When O at an interstitial site near the interface between (001)-oriented bixbyite In2O3 and an amorphous Al2O3 overlayer (0.0 Å into the amorphous Al2O3 from interface 2, bonded to 2 Al + 1 O at charge +2, bonded to 4 In at charge -2) is calculated with HISS (remark: one site in one model; shallow levels aren't counted; the defect moves or rebonds away from this site), the stable charge with the Fermi level at the VBM of bixbyite In2O3 is 2 e and the stable charge with the Fermi level at the CBM of bixbyite In2O3 is -2 e.